First-principles data

compound  space group  theory  result
tetragonal Pd$_6$SbSn  P4/mmm  r²SCAN  N(E$_F$) including spin-orbit coupling 0.46 per eV per atom
Ta5NbMn4  P4/mmm  r²SCAN  N(E$_F$) including spin-orbit coupling 0.39 per eV per atom; spin-orbit-corrected cohesive energy E$_{coh}$ 5.77 eV/atom
rhombohedral MoSe$_{10}$Ta$_4$  R3m  r²SCAN+rVV10  N(E$_F$) including spin-orbit coupling 0.43 per eV per atom
tetragonal AgCa$_2$Pt$_3$Zn$_4$  P$\bar{4}$m2  r²SCAN  N(E$_F$) including spin-orbit coupling 0.34 per eV per atom